DFT results

formula, symmetry, case, method, result
TaPt2Se5Te, No. 8, -, r²SCAN+D3(BJ)-ATM, electronic density of states near the Fermi level (within about 0.4 eV) 0.270 states/eV per atom
Sc4BiSb3Te4, No. 107, -, HSE06, electronic density of states near the Fermi level (within about 0.4 eV) 0.377 states/eV per atom
V3Cr2W7, No. 71, +2.4% biaxial strain in the (100) plane, r²SCAN+SOC, electronic density of states near the Fermi level (within about 0.4 eV) 0.516 states/eV per atom
Hf2Ti3Ir, No. 166, -, r²SCAN+rVV10, electronic density of states near the Fermi level (within about 0.4 eV) 1.221 states/eV per atom
Ga2BNAs2, No. 8, -, HSE06, electronic density of states near the Fermi level (within about 0.4 eV) 0.055 states/eV per atom
CSi3, No. 59, -, PBEsol, electronic density of states near the Fermi level (within about 0.4 eV) 0.156 states/eV per atom; frequency of the highest optical mode at Γ in the computed cell 780.4 1/cm
CaAu2Si2, Fmmm, -, LDA, electronic density of states near the Fermi level (within about 0.4 eV) 0.301 states/eV per atom
RhCu2Ag2, No. 12, -, optB88-vdW, electronic density of states near the Fermi level (within about 0.4 eV) 0.644 states/eV per atom; ΔE_mix vs. I4/m RhCu4 and I4/m RhAg4 76.86 meV/atom
Sn7Ge4Si, P3m1, -, r2SCAN, electronic density of states near the Fermi level (within about 0.4 eV) 0.094 states/eV per atom
WSO2, No. 65, -, r²SCAN+SOC, electronic density of states near the Fermi level (within about 0.4 eV) 0.259 states/eV per atom
MoPb2, I4/mcm, -, LDA, electronic density of states near the Fermi level (within about 0.4 eV) 0.529 states/eV per atom; frequency of the highest optical mode at Γ in the computed cell 196.5 1/cm
CuPb2As3, No. 9, -, PBEsol, electronic density of states near the Fermi level (within about 0.4 eV) 0.265 states/eV per atom; frequency of the highest optical mode at Γ in the computed cell 247.1 1/cm